First-principles data

Crystal	System	Method	Remark	log10 of the net rate per site in s⁻¹ at 150 °C, ignoring competing reactions	log10 of the net rate per site in s⁻¹ at 250 °C, ignoring competing reactions	log10 of the net rate per site in s⁻¹ at 350 °C, ignoring competing reactions	log10 of the net rate per site in s⁻¹ at 450 °C, ignoring competing reactions
non-crystalline HfO$_{2}$ with 6.7 surface OH groups per square nanometer	reaction Ru(C6H6)(chd) → Ru(C6H6)* + chd (Ru(C6H6)(chd) = (benzene)(1,3-cyclohexadiene)ruthenium), 1.19 nm² cell, gas at 10 Pa	transition-state theory on rev-vdW-DF2//r2SCAN+rVV10	this method missed its lab check on sticking probabilities; a higher saddle may lie on the way; a lower path may exist; a structure isn't fully relaxed; crowded by its periodic images; one patch of a glass that a learned potential made; the saddle covers only part of the step; the saddle may be that of another motion; with estimated vibrations	-25.6	-21.1	-18.1	-15.9